Computed values

* ScInTe3 (space group Cmc21): self-consistent phonons (a learned potential corrected by r2SCAN+rVV10, on DFT's structure as the potential relaxed it when warm) anharmonicity score σ^A at 300 K from SCPH using an r2SCAN+rVV10-corrected MLIP 0.231